Simulation summary

crystal; space group; case; theory; result
Rb₂Si₂Se₅; #15; bromine substitutional on selenium (Br_Se) (site 2 of 6), 1 in 20; GGA-PBEsol; "net spin moment of the cell 1 μB; largest spin moment on one atom 0.181 μB"
V3Sn; P4/mmm; neutral Sn vacancy, 32-atom cell, V-rich; PET-OMat-S (machine-learned potential); formation energy 2.7 eV
CoNiCu(100); #129; 6.2 Å film; rev-vdW-DF2; net magnetic moment 0.8 μB per atom
Ti4MoC4; I4/m; (001) surface, 8.6 Å film; r²SCAN; density of states within about 0.2 eV of the Fermi level 0.272 states/eV per atom